According to r²SCAN+rVV10//rev-vdW-DF2, HI on F-precovered Ru(0001) (11.8 F/nm²) (simulation cell of 1.02 nm² in the surface plane) (remark: the same calculation in rev-vdW-DF2 missed its lab check on clean surfaces; an adsorbed state may be short-lived) has a change in adsorption energy from the clean surface (positive if weaker) of 0.19 eV.

At the optB88-vdW//rev-vdW-DF2 level, CH2/Ir(111) with 1.9 EtCp nm⁻² preadsorbed (simulation cell of 1.61 nm² in the surface plane) (remark: the same calculation in rev-vdW-DF2 missed its lab check on clean surfaces; an adsorbed state may be short-lived; the clean surface's cell may differ in width) shows a change in adsorption energy from the clean surface (positive if weaker) of 0.06 eV.

At the RPBE//rev-vdW-DF2 level, additional O adatom on Mo(321) already carrying 7.8 O atoms/nm² (simulation cell of 1.67 nm² in the surface plane) (remark: the same calculation in rev-vdW-DF2 missed its lab check on clean surfaces; the layer rearranges into a higher form than its reference, and a lower one may exist; the clean surface's cell may differ in width) shows a change in adsorption energy from the clean surface (positive if weaker) of 0.44 eV.